{"compound": "VPtSSe₃", "space_group": "Pm, No. 6", "method": "rev-vdW-DF2+SOC", "net magnetic moment μ [μ_B/atom]": 0.16}